Simulation summary

LiFeO6Cl [P312] by HSE06 → calculated VBM–CBM gap 2.76 eV
WZrSi2 [P2_1/m] by HSE12s → calculated VBM–CBM gap 0.00 eV
RbNaLi2S2 [P4mm] by PBEsol+SOC → calculated VBM–CBM gap 2.24 eV
Pb3Sn2Se4Te [R3m], +2.25% shear, axes [0001] and [1-100] by PBEsol → calculated VBM–CBM gap 0.00 eV
Te2AsPSe [C2/m] by rVV10 → calculated VBM–CBM gap 0.18 eV
SiGeSe4O12 [P-1] by HSE06 → calculated VBM–CBM gap 6.18 eV
MgPb5ZnTe7 [R3m], on the lattice of MgCd5ZnTe7 by HSEsol → calculated VBM–CBM gap 0.53 eV
antifluorite magnesium methanide, (110) plane strained biaxially by +1.5% by HSE06 → calculated VBM–CBM gap 1.32 eV
MgCd2Zn2Se5 [Imm2] by HSE06 → calculated VBM–CBM gap 2.14 eV
SrAu2Zn2 [Fmmm] by PBEsol → calculated VBM–CBM gap 0.00 eV
Mn2RuAl3 [P4/mmm] by HSE06 → calculated VBM–CBM gap 0.00 eV
AgCd2AlTe4 [I-42m], +3% biaxial strain in (001), no Poisson relaxation by LDA → calculated VBM–CBM gap 0.63 eV